Simulation summary

crystal  system  theory  remark  harmonic wavenumber [cm⁻¹]
alpha-cristobalite SiO2 (101) surface carrying 4.9 × 10¹⁴ single silanols/cm²  band of the torsion of OH bonded to Si (one mode per cell) at the reacting site before the step O-MoCl4* + SiH4 → O-MoHCl3* + SiH3Cl (earlier: MoCl5 binds at O-H and loses Cl as HCl), 1.6 nm² cell  DFT-PBEsol  such values missed their lab check in r2SCAN+rVV10  528